Calculated properties

When an O atom (bonded to 2 In and 2 Zn; 3.34 Å from the defect) at an O vacancy (charge +2; the missing O was bonded to 2 In and 2 Zn; nearest metals Zn at 1.7 Å, In at 2.2 Å, In at 2.3 Å, Zn at 2.9 Å and Zn at 3.2 Å) in amorphous indium-zinc oxide (1:2 In:Zn) is calculated with LAK on r2SCAN geometries (remark: such values missed their lab check; a learned potential made the glass), the C_Q(¹⁷O) is 1.69 MHz. When a Zn atom (bonded to 4 O; 3.51 Å from the defect) at interstitial H (charge -1; as H on metal; nearest metals Ga at 1.5 Å, Ga at 3.3 Å, Zn at 3.3 Å, Ga at 3.3 Å and Ga at 3.4 Å) in amorphous gallium-zinc oxide (2:1 Ga:Zn) is calculated with LAK on r2SCAN geometries (remark: such values missed their lab check; a learned potential made the glass; usually not the lowest form at this charge; includes a lasting rearrangement of the glass), the C_Q(⁶⁷Zn) is 31.1 MHz.